Calculated properties

## Ir4GeSi (P-6m2), at 2.5 GPa
DFT (LDA) results
density of electronic states g(E) within roughly 0.2 eV on either side of the Fermi level: 0.492 states/eV per atom